Calculated properties

r²SCAN+rVV10 predicts that the (100) face of Ag$_{2}$BeSiS$_{4}$ [I$\bar{4}$] has a surface energy of 0.8 J/m^2.
RPBE predicts that the (01$\bar{1}$5) face of shandite-type Pd$_{3}$Pb$_{2}$S$_{2}$ has a surface energy of 0.3 J/m^2.
r²SCAN+rVV10 predicts that the (11-1) surface of HgGeSe [P21/m] (remark: perhaps lowered by a distortion) has a surface energy of 0.4 J/m^2.
DFT-r2SCAN predicts that the (110) face of cadmium zinc sulfide CdZn$_{7}$S$_{8}$ [F$\bar{4}$3m] has a surface energy of 0.5 J/m^2.
DFT-r2SCAN predicts that the (100) surface of V6CoSi [Pm-3] (no spin) has a surface energy of 2.7 J/m^2.
DFT-r2SCAN predicts that the (100) face of Mn-Ni-Ga compound MnNi$_{9}$Ga$_{2}$ [P4/mmm] has a surface energy of 2.3 J/m^2.
r²SCAN+rVV10 gives the (0001) face of Sb$_{2}$Se$_{3}$ (antimony selenide) [P$\bar{3}$m1] a surface energy of 0.1 J/m^2.
DFT-r2SCAN predicts that the (131) face of Nb-Ru-Ir compound Nb$_{2}$RuIr$_{3}$ [Cmmm] has a surface energy of 2.7 J/m^2.
DFT-r2SCAN predicts that the (11-3) surface of SrCaCrNbO6 [Pc] has a surface energy of 1.5 J/m^2.
DFT-r2SCAN gives the (121) surface of MgF2 [Pbca] a surface energy of 0.7 J/m^2.
DFT-r2SCAN predicts that the (122) face of La-Co-Pb compound La$_{6}$CoPb$_{2}$ [Amm2] has a surface energy of 0.7 J/m^2.
r²SCAN+rVV10 predicts that the (105) surface of PbSbO2I [I4mm] has a surface energy of 0.4 J/m^2.